Calculations on AlCo2Gd2(013) (#71) with r2SCAN meta-GGA yield a surface energy of 1.2 J m-2.

Calculations on ZnAu5Sr (#44) with r2SCAN meta-GGA yield a magnetization M of 0.0 Bohr magnetons per atom.

With r2SCAN+rVV10, we obtain for monocalcium aluminate-II a ΔEf of -3.4 eV/atom. As measured, it has a formation enthalpy of -2327 kJ/mol (298 K).

Calculations on CuRhHf4(001) (#65) with r2SCAN+rVV10 yield a surface energy of 2.2 J m-2.

Calculations on Pb on Bi's site in Bi24V2O41 (P222) with the study of a defect (r2SCAN, along one configuration coordinate) yield a total Huang-Rhys (HR) factor of the defect centre of 20.7 and a room-temperature spectral width of the acceptor emission of 0.577 eV.

With r2SCAN meta-GGA, we obtain for Rb2CN2 (C2/m) a bulk modulus of 30 GPa.

With GGA-PBEsol, we obtain for InIrY4 (#216) a V/N of 26 Å^3/atom.

With r2SCAN meta-GGA, we obtain for Hf3As (#15) a ΔEf of -0.7 eV/atom.

Calculations on ZrSnTe4 (Cmc21) with r2SCAN+rVV10 yield a ΔEf of -0.6 eV/atom.

With r2SCAN+DMFT at 600 K with a fixed double counting, paramagnetic, we obtain for AlCo14 (#136) (double counting: fixed, kelvin: 600) a DMFT bandgap Eg in the PM phase of 0.0 eV.

With r2SCAN meta-GGA, we obtain for In5Ni3Y2 (#36) a ΔEf of -0.4 eV/atom.

With r2SCAN meta-GGA, we obtain for the (151) surface of ZrInSn (Cmcm) an electron work function of 4.1 eV.